First-principles data

At the r²SCAN level, HoInMg (P-62m) (remark: 4f moments left out) shows a net magnetic moment μ of 0.00 μB per atom.
At the r2SCAN+rVV10 level, CsNaCoI4 (P21) shows a density ρ of 4.31 g/cm3, a ΔE vs. competing phases of 16 meV per atom and a crystal binding energy relative to isolated atoms of 2.86 eV atom⁻¹.
At the PBE level, N3TaTh (Pnma) shows a net magnetic moment μ of 0.00 μB per atom.
According to r2SCAN+U, KO6OsSrTi (P4mm) has a net magnetic moment μ of 0.00 μB per atom.
According to r2SCAN+U, Fe2LiNaO4 (P4122) has a ΔEf of -1.83 eV atom⁻¹.
At the r²SCAN level, orthorhombic calcium dichloride (Pnnm) shows a bulk modulus of 24 GPa.
At the HSE06 level, ClO2PbTl (P21/m) shows a computed band gap of 2.32 eV.
According to r2SCAN linear response, Monte Carlo, CoKO2 (P4/nmm) has a T_N (linear response) of 241 K.